Calculated properties

With r²SCAN, we obtain for Pd9Zn3B in P-3m1 an atomic volume of 14.2 Å^3/atom. Calculations on HgHf in P21/m with r²SCAN yield a net magnetic moment μ of 0.00 μ_B/atom.